vdW-DF2 predicts that Na₄GaI₅(010) (C2/m) (film thickness 9.1 Å) has a theoretical band gap E_g of 3.07 eV.
HISS gives TlHgGaF6 (P312) an elastic stiffness coefficient c13 of 19.06 GPa, an elastic stiffness coefficient c33 of 27.33 GPa, an elastic stiffness coefficient c44 of 9.44 GPa and a ν_H of 0.364.
DFT (PBEsol) gives the (100) surface of ScFeC2 (P4/nmm) (9.9 Å film) a density of states N(E) averaged over approximately E_F ± 0.2 eV of 0.529 states/eV per atom, a near-E_F spin polarization of -46.38 % and a largest on-site spin moment of 1.940 μB.
r2SCAN meta-GGA gives the neutral V_Ti defect (site 3 of 5) in Ti₅NbC₂N₄ (P3m1) (calculated in a cell of 48 atoms) an average nearest-neighbor outward relaxation at the defect site of 0.076 Å and a greatest distance moved by any host atom of 0.146 Å.
HSE06 hybrid DFT predicts that the Ta_Ag defect in AISe (AgInSe₂) (R-3m) (1 out of 13) (remark: doubtful: it includes the strain energy of another functional's geometry) has a substitution energy of 0.16 eV.
r2SCAN meta-GGA gives a neutral S vacancy (site 2 of 2) in SnSTe (C2) (24-atom cell) an average nearest-neighbor outward relaxation at the defect site of 0.113 Å and a greatest distance moved by any host atom of 1.264 Å.
PET-OMAD-S (machine-learned potential) gives the neutral V_Hf defect in HfZrRuRh (F-43m) (32-atom cell, chemical potentials of the pure elements) a formation energy of 2.36 eV.
DFT-LDA gives WTiSi₂(100) (Pmn2₁) (film thickness 6.0 Å) (remark: doubtful: it includes the strain energy of another functional's geometry) a surface energy γ of 2.23 J/m².
r2SCAN meta-GGA predicts that Sc₄Zr₅(110) (I4/mmm) (film thickness 13.5 Å) has a density of states N(E) averaged over approximately E_F ± 0.2 eV of 1.416 states/eV per atom.
SevenNet-l3i5 (machine-learned potential) predicts that GdCuO₂ (R-3m) (remark: without LO-TO splitting) has a top zone-centre optical mode of 644 cm-1.
DFT (PBEsol) predicts that ZrTa₂MoGe₂ (Fmm2) has a cell volume per atom of 16.8 Å³ per atom.
r2SCAN+D3(BJ) predicts that the Zr_Hf defect (next to 3 Se and 3 Te) in Hf₂SnSe₄Te₂ (P3m1) (1 out of 8) has an a of 3.853 Å, a unit cell dimension c of 19.35 Å, a ⟨d_NN⟩ (dopant site, 6-fold coordination) of 2.794 Å and a volume change per atom of 0.091 %.
PET-OMat-S (machine-learned potential) predicts that Ge₄RuP₄ (P1) has a formation enthalpy of -0.21 eV per atom.
r2SCAN meta-GGA gives a neutral Ga-on-Si antisite in CdGa2SiO6 (P-3m1) (40-atom cell) an average nearest-neighbor outward relaxation at the defect site of 0.134 Å and a greatest distance moved by any host atom of 0.154 Å.
HSE06 hybrid DFT gives the (100) surface of Nb2Ti3C5 (C2/m) (4.4 Å film) a density of states N(E) averaged over approximately E_F ± 0.2 eV of 0.315 states/eV per atom.
r2SCAN meta-GGA gives the Au_Cu defect in MgCuO₂ (Cmme) (1 out of 8) a substitution energy of 2.54 eV.